Computed values

Crystal; System; Method; Remark; Result
amorphous In-Zn oxide (In:Zn = 1:2); "metal with a share of the trapped electrons at an O vacancy holding one H (charge -1; with two electrons trapped on metals)"; r²SCAN ΔSCF; "not checked against measurements; a learned potential made the glass; most sites may ionize in a larger cell; some sites include a lasting rearrangement of the glass; most sites are probably less stable than at charge +1"; "dispersion (1 s.d.) of indium 3d core-level shifts among the 21 such sites occupied by indium 0.23 eV; dispersion (1 s.d.) of zinc 2p core-level shifts among the 19 such sites occupied by zinc 0.29 eV"
amorphous indium gallium zinc oxide with an atomic ratio of In:Ga:Zn = 2:3:1; metal atom (of those within 4 Å) whose 1s level changes most at interstitial H (charge +1); HSE06 ΔSCF on r²SCAN geometries; "not checked against measurements; a learned potential made the glass; some sites aren't minima in HSE06; some sites include a lasting rearrangement of the glass"; dispersion (1 s.d.) of indium 3d core-level shifts among the 12 such sites occupied by indium 0.21 eV
amorphous In-Ga-Zn oxide (In:Ga:Zn = 3:1:1); "metal with a share of the trapped electrons at interstitial H (charge -1; with two electrons trapped on metals)"; r²SCAN ΔSCF; "not checked against measurements; a learned potential made the glass; most sites may ionize in a larger cell; some sites aren't minima in HSE06; most sites include a lasting rearrangement of the glass; most sites are probably less stable than at charge +1"; dispersion (1 s.d.) of indium 3d core-level shifts among the 38 such sites occupied by indium 0.25 eV
In-Ga-O in the amorphous phase (In:Ga at. ratio 2:1); nearest metal to an H on metal at interstitial H (charge -1); LAK ΔSCF on r²SCAN geometries; "not checked against measurements; a learned potential made the glass; some sites include a lasting rearrangement of the glass; most sites probably have a lower form"; dispersion (1 s.d.) of indium 3d core-level shifts among the 21 such sites occupied by indium 0.28 eV
amorphous indium gallium zinc oxide with an atomic ratio of In:Ga:Zn = 4:1:1; nearest metal to an H on metal at an O vacancy holding one H (charge +1); r²SCAN ΔSCF; "not checked against measurements; a learned potential made the glass; some sites include a lasting rearrangement of the glass"; dispersion (1 s.d.) of indium 3d core-level shifts among the 14 such sites occupied by indium 0.16 eV
In-Zn-O in the amorphous phase (In:Zn at. ratio 2:1); nearest metal to an H on metal at an O vacancy holding two H (charge +2); r²SCAN ΔSCF; "not checked against measurements; a learned potential made the glass; some sites include a lasting rearrangement of the glass"; dispersion (1 s.d.) of indium 3d core-level shifts among the 6 such sites occupied by indium 0.23 eV
amorphous In-Ga-Zn oxide (In:Ga:Zn = 3:1:2); nearest metal to an H on metal at interstitial H (charge -1); r²SCAN ΔSCF; "not checked against measurements; a learned potential made the glass; some sites include a lasting rearrangement of the glass; most sites probably have a lower form"; dispersion (1 s.d.) of indium 3d core-level shifts among the 10 such sites occupied by indium 0.19 eV